Calculations on ordered In0.8Al0.2Sb (space group No. 160) with DFT (r2SCAN) yield a volume of 34.0 Å³/atom.

Calculations on Ta2AgGa5 (space group P4/mmm) with DFT-PBEsol yield an elastic constant C33 of 220.8 GPa, an elastic constant C44 of 62.57 GPa, a Poisson's ratio (Hill average) of 0.293, a longitudinal speed of sound in a polycrystal of 4.610 km/s, a transverse speed of sound in a polycrystal of 2.495 km/s and an elastic Debye temperature of 328.9 K.

Calculations on Zn2NiCoZr2Sc2 (space group No. 107) with WC yield a calculated band gap of 0.00 eV.

With DFT-PBEsol, we obtain for LuBa2PO6 (space group No. 225) a bulk modulus of 170 GPa.